caesium iodide, (110) thin film, ca. 11 Å thick
functional: r²SCAN+D4
ionization energy: 5.40 eV